We ran r2SCAN meta-GGA on diffusion of Al along the Σ3 (112) symmetric tilt grain boundary with a [1-10] tilt axis in bcc Mo (remark: this method missed its lab check) and found that its energy of the segregated solute minus that at its most stable site in bulk Mo is -0.03 eV.